1. InYAl2N4 [P3m1, no. 156], biaxially strained by -1.5% in the (0001) plane: PBEsol atomic volume 13.2 Å3/atom